Simulation summary

| Crystal | System | Theory | Remark | Ground-state partial charge on Zr from Bader analysis [e] | net Bader charge of the core-ionized zirconium atom, core-hole charge included [e] |
|---|---|---|---|---|---|
| surface-hydroxylated m-ZrO2(001) (7.5 OH_br/nm²) | surface Zr atom (bonded to 6 O, and to N of the adsorbate; 1.0 Å below the adsorbate-free surface's top heavy atom) beside the adsorbed product of the step O-H* + Zr(NEtMe)4 → O-Zr(NEtMe)3* + HNEtMe, adsorbate coverage of 0.93 per nm² | r²SCAN on r²SCAN+rVV10 geometries | the product may have lower forms | 2.64 | 2.66 |